Computed values

Within r²SCAN, rhombohedral Lu₅Se₄ [R-3m] is found to have a square root of the Fermi-surface average of v_F² of 4.29 10⁵ m/s, a plasma frequency along the a axis of 3.23 eV, a plasma frequency along the b axis of 3.23 eV and an ω_p (E ∥ c) of 2.76 eV.

Within r²SCAN, AcPt3 [Pm-3m] is found to have a square root of the Fermi-surface average of v_F² of 5.95 10⁵ m/s, a plasma frequency along the a axis of 5.01 eV, a plasma frequency along the b axis of 5.01 eV and an ω_p (E ∥ c) of 5.01 eV.

Heusler Ni₂HfAl was studied in r²SCAN, where its square root of the Fermi-surface average of v_F² equals 4.25 10⁵ m/s, its plasma frequency along the a axis equals 4.79 eV, its plasma frequency along the b axis equals 4.79 eV and its ω_p (E ∥ c) equals 4.79 eV.

Within r²SCAN, monoclinic Rh₂SnAs [P2₁/c] is found to have a square root of the Fermi-surface average of v_F² of 3.88 10⁵ m/s, a plasma frequency along the a axis of 2.63 eV, a plasma frequency along the b axis of 1.51 eV and an ω_p (E ∥ c) of 1.48 eV.

Within r²SCAN, monoclinic Ba₃PbBi₂O₉ [C2/m] is found to have a square root of the Fermi-surface average of v_F² of 6.26 10⁵ m/s.

Within r²SCAN, SrAg2Ga [Pnma] is found to have a square root of the Fermi-surface average of v_F² of 4.29 10⁵ m/s, a plasma frequency along the a axis of 1.76 eV, a plasma frequency along the b axis of 3.45 eV and an ω_p (E ∥ c) of 2.36 eV.

hexagonal BaTaSe₃ [P6₃/mmc] was studied in r²SCAN, where its square root of the Fermi-surface average of v_F² equals 4.57 10⁵ m/s, its plasma frequency along the a axis equals 1.49 eV, its plasma frequency along the b axis equals 1.49 eV and its ω_p (E ∥ c) equals 3.36 eV.

Sc2GaAs [Cmcm] was studied in r²SCAN, where its square root of the Fermi-surface average of v_F² equals 3.74 10⁵ m/s, its plasma frequency along the a axis equals 3.45 eV, its plasma frequency along the b axis equals 1.50 eV and its ω_p (E ∥ c) equals 3.14 eV.

CdI2-type titanium ditelluride was studied in r²SCAN, where its square root of the Fermi-surface average of v_F² equals 4.54 10⁵ m/s, its plasma frequency along the a axis equals 3.39 eV, its plasma frequency along the b axis equals 3.39 eV and its ω_p (E ∥ c) equals 2.05 eV.

tetragonal Ba₂Nb₅O₉ [P4/mmm] was studied in r²SCAN, where its square root of the Fermi-surface average of v_F² equals 5.75 10⁵ m/s.

Within r²SCAN, monoclinic Ti₃MoB₄ [Pm] is found to have a square root of the Fermi-surface average of v_F² of 3.57 10⁵ m/s, a plasma frequency along the a axis of 2.92 eV, a plasma frequency along the b axis of 4.81 eV and an ω_p (E ∥ c) of 2.59 eV.

Within r²SCAN, Ti4Rh3 [R-3] is found to have a square root of the Fermi-surface average of v_F² of 2.33 10⁵ m/s, a plasma frequency along the a axis of 2.61 eV, a plasma frequency along the b axis of 2.61 eV and an ω_p (E ∥ c) of 3.36 eV.